Calculated properties

[r2SCAN on r2SCAN+rVV10 geometries] (101) surface of α-cristobalite SiO₂ with a single-silanol density of 4.9 nm⁻², surface O atom (bonded to Si, and to Hf of the adsorbate; 0.3 Å below the adsorbate-free surface's top heavy atom) beside the adsorbed product of the step O-Hf(NEtMe)3* + AcOH → O-Hf(NEtMe)2(OAc)* + HNEtMe (earlier: Hf(NEtMe)4 binds at O-H and loses NEtMe as HNEtMe), coverage 0.61 per nm² (remark: the product may have lower forms): ground-state q_Bader(O) = -1.49 e, q_Bader(O) with the core hole (hole charge included) = -0.84 e
[DD-PBE0 on HSE06 geometries] HfO2 in Pca21, C on O's site next to F on O's site, charge 0, spin 1/2, on the O site with 3 Hf at a mean 2.10 Å and the O site with 4 Hf at a mean 2.18 Å, about C1 symmetry, nucleus: O with 4 Hf at 2.14 to 2.25 Å, 2.53 Å from the atom with the most spin (remark: this charge is never the stable one; the electron may be partly the host's own; the sign means little, as η is near 1): e²qQ/h for ¹⁷O = 1.05 MHz